DFT results

We ran r2SCAN shifted to the HSE06 gap on K2TaVO6 in P4mm and found that its refractive index at 589 nm (E ⊥ c) is 2.53 and its RI at 589 nm (along c) is 2.18.